## gas-phase oxygen transfer Ir(acac)(cod) + N2O → IrO(acac)(cod) + N2, acac: acetylacetonate, cod: 1,5-cyclooctadiene
ωB97X-D3(BJ) results
Hirshfeld charge on the Ir in the first reactant: 0.20 e
N-O distance (reacting bond in the second reactant): 1.18 Å
N-O Mayer bond order (reacting bond in the second reactant): 1.74
Hirshfeld charge on the N at the reaction site in the second reactant: 0.22 e

## the gas-phase oxidative addition Ir(EtCp)(CO) + HCl → IrH(EtCp)Cl(CO)
ωB97X-D3(BJ) results
Hirshfeld charge on the Ir in the first reactant: 0.02 e
Cl-H distance (reacting bond in the second reactant): 1.28 Å
Cl-H Mayer bond order (reacting bond in the second reactant): 0.99
Hirshfeld charge on the Cl in the second reactant: -0.13 e